Computed values

1. dimerized Si(100) slab (2×1 reconstruction, one terminal H per dimer atom), gain peak (mostly the Si-H stretch of SiH bonded to three Si) in the infrared difference spectrum (after less before, reacting groups only, field normal to the surface, 20 cm-1 line width) of the step Si-H* + MoO2Cl2 → Si-MoO2Cl* + HCl, 1.2 nm² cell: r²SCAN+rVV10 (remark: the product may have lower forms) harmonic vibrational wavenumber ν̃ 2186 cm^-1